Calculated properties

Within r2SCAN meta-GGA, monoclinic BaTa2V2O11 [Cm, no. 8] is found to have an optical dielectric constant calculated with r2SCAN of 4.09.